We ran DFT (r2SCAN) on Co$_4$Ge$_4$La$_3$ (space group I4/mmm) and found that its formation energy is -0.55 eV per atom. When As$_2$CdRbTi (space group Pbcm) is calculated with DFT (r2SCAN), the density ρ is 5.30 g/cm3, the ΔE vs. competing phases is 210 meV/atom, the crystal binding energy relative to isolated atoms is 2.99 eV per atom and the electronic DOS g(E$_F$) is 0.17 per eV per atom. We ran r2SCAN+rVV10 on PbCd5O2(OH)6F4 (space group P1) and found that its formation energy is -1.51 eV per atom. When C$_{11}$Co$_2$NiTi$_9$V$_2$ (space group P4/mmm) is calculated with DFT (r2SCAN) (remark: the magnetic order is undecided), the total magnetic moment per atom is 0.17 Bohr magnetons per atom. We ran DFT (r2SCAN) on BIr$_3$Sc (space group Pm-3m) (along: 1 0 0) and found that its ideal strength in ⟨100⟩ tension is 43.2 GPa and its elongation at peak tensile stress is 24 %. We ran DFT (r2SCAN) on Al$_4$Fe$_8$Y (space group I4/mmm) and found that its formation energy is -0.18 eV per atom. When VCo3Be2 (space group Cmcm) is calculated with DFT (r2SCAN), the maximum local magnetic moment is 0.64 μB, the magnetisation μ$_{0M}$ is 0.01 T and the absolute value of the spin polarization at E$_F$ is 25 %. We ran DFT (r2SCAN) on Se$_5$Sr$_3$Zr (space group P2$_1$/c) and found that its density ρ is 4.74 g/cm3, its ΔE vs. competing phases is 108 meV/atom and its crystal binding energy relative to isolated atoms is 4.64 eV per atom. When Ba1 Ni1 O4 Ti1 (space group Fmm2) is calculated with r2SCAN+U, the V/N is 12.2 Å3/atom. We ran hybrid DFT (HSE06) on B$_2$Ge$_2$O$_7$ (space group Cm) and found that its calculated energy band gap is 6.50 eV. When B$_2$MgO$_6$Zr (space group R-3) is calculated with DFT (r2SCAN), the density ρ is 3.91 g/cm3, the ΔE vs. competing phases is 16 meV/atom and the crystal binding energy relative to isolated atoms is 6.72 eV per atom. When Mo$_2$N$_3$Ta (space group P3m1) is calculated with DFT (r2SCAN), the formation energy is -0.77 eV per atom. When CoFe$_3$Ta$_2$ (space group P6$_3$/mmc) is calculated with DFT (r2SCAN), the formation energy is -0.09 eV per atom. When Sc2SnO5 (space group P-1) (no spin) is calculated with DFT (r2SCAN), the V/N is 12.0 Å3/atom. When AuGaO$_5$Si (space group Pnnm) is calculated with DFT (r2SCAN), the density ρ is 5.91 g/cm3, the ΔE vs. competing phases is 133 meV/atom and the crystal binding energy relative to isolated atoms is 4.84 eV per atom. When Cs$_4$NNaPbS$_3$ (space group P-1) is calculated with DFT (r2SCAN), the formation energy is -0.97 eV per atom.